Simulation summary

Sr4CuCoN4 in C2/m
functional: MACE-MPA-0 (machine-learned potential)
remark: without LO-TO splitting
top zone-centre optical mode: 720 cm⁻¹